Calculated properties

Formula, Case, Functional, Remark, Domain wall energy [mJ/m²]
180° DW on (010) in o-Hf₀.₃₇₅Zr₀.₆₂₅O₂ (Pca21), "with the tetragonal pattern reversed and the polar layers in register, which is locally Pbca, one random arrangement of 168 sites", HSE06 on r2SCAN+rVV10 geometries, not checked against measurements, -9